Formula  Symmetry  Functional  Remark  Result
MgAg2SnSe4  C2, No. 5  r²SCAN  -  mh* (harmonic average over directions) 0.308 m_e; median optical transition energy E_med 4.631 eV
Zn6SiGe2O12  P1, No. 1  HSE  doubtful  mh* (harmonic average over directions) 3.488 m_e